## substrate-free HfO2 film 6 cation layers thick, cut parallel to the (100) plane of the non-polar Pbcn crystal, indexed on a 4.9 × 5.7 × 5.2 Å cell, with 2 H2O taken up on each face per 30 Å² cell
r2SCAN+rVV10 results
remark: the same calculation in HSE06 missed its lab check; sensitive to the arrangement of H; the k-mesh can miss a band edge
average bulk-referenced IP of the two surfaces: 7.56 eV

## a free-standing (100) film of 9 cation layers cut from rock salt (Fm-3m) GaN, bare
r2SCAN+rVV10 results
remark: not checked against measurements; the k-mesh can miss a band edge
mean IE of the two faces: 4.82 eV
average electron affinity (EA) of the top and bottom surfaces: 4.31 eV
theoretical electronic band gap (counting any surface states): 0.51 eV

## 4-cation-layer rutile (P42/mnm) SnO2(101) slab in vacuum, bare
one-shot HSE06 on r2SCAN+rVV10 orbitals and geometries results
remark: not checked against measurements; the k-mesh can miss a band edge
mean IE of the two faces: 8.39 eV

## free-standing ZrO2 slab (parent phase: tetragonal P42/nmc, orientation: (100), cation layers: 8), indexed on a 3.6 × 3.6 × 5.2 Å cell, at -3% biaxial strain, bare
one-shot HSE06 on r2SCAN+rVV10 orbitals and geometries results
remark: not checked against measurements; the film left that phase as it relaxed, and what it became depends on the search; the k-mesh can miss a band edge
mean IE of the two faces: 7.14 eV
average electron affinity (EA) of the top and bottom surfaces: 2.33 eV
theoretical electronic band gap (counting any surface states): 4.81 eV

## isolated slab with 8 metal-atom layers built from bulk P21/c Hf0.5Zr0.5O2 in the (-101) orientation, Hf and Zr in alternate planes, bare
r2SCAN+rVV10 results
remark: not checked against measurements; the k-mesh can miss a band edge
mean IE of the two faces: 6.75 eV
average electron affinity (EA) of the top and bottom surfaces: 2.15 eV
theoretical electronic band gap (counting any surface states): 4.60 eV

## 6-cation-layer rutile (P42/mnm) TiO2(101) slab in vacuum, bare
HSE06 on r2SCAN+rVV10 geometries results
remark: this method missed its lab check; the k-mesh can miss a band edge
average bulk-referenced IP of the two surfaces: 7.60 eV